DFT results

Br6In2NaY (R3)
functional: PET-OMat-S (machine-learned potential)
lowest zone-center optical phonon frequency (negative if imaginary): 36.52 cm^-1

Ba2Si3O8 (dibarium trisilicate) (P21), (001) plane strained biaxially by +1.5%
functional: r2SCAN meta-GGA
lowest zone-center optical phonon frequency (negative if imaginary): 44.70 cm^-1
ε_∞ (isotropic average): 2.661
orientationally averaged refractive index in the long-wavelength limit: 1.631
measured: unstrained Ba2Si3O8 (P21/c): refractive index = 1.62 (at 589 nm, least principal value)